With r2SCAN+rVV10, we obtain for cerium diantimonide (space group Cmce) a formation energy of -0.95 eV/atom.
Calculations on Zr2Ni3 (space group Fdd2) with r2SCAN meta-GGA yield a net magnetic moment of 0.00 μB/atom.
Calculations on the (100) surface of Rb8Na16NbSb7Se32 (space group I-42m) with r2SCAN meta-GGA yield a surface energy of 0.26 J/m2.
With r2SCAN+rVV10, we obtain for the (101) surface of LaRhBi2 (space group P4/nmm) a surface energy of 0.81 J/m2.
Calculations on Ce2Zr2O7 (space group Fd-3m) with r2SCAN meta-GGA (remark: the magnetic order is undecided) yield a net magnetic moment of 0.18 μB/atom.
With r2SCAN meta-GGA, we obtain for BiPt₂La₂ (space group P4/mbm) a calculated band gap of 0.00 eV.
Measurements on K2Te (Fm-3m) find a density of 2.52 g/cm³ (fluorite, pycnometric) and a cohesive energy of 2.52 eV per atom (heats of formation). Calculations on antifluorite dipotassium telluride with r2SCAN meta-GGA yield a density of 2.50 g/cm³, an energy above competing phases of -180 meV/atom and a cohesive energy of 2.55 eV/atom.
Calculations on a dilute Ru solute in kotulskite (palladium monotelluride) (space group P6₃/mmc) with r2SCAN meta-GGA yield a heat of solution of Ru on Pd's site of 0.20 eV, a heat of solution of Ru on Pd's site at saturation of 0.89 eV and a change of volume by one atom of Ru on Pd's site of -4.1 Å³.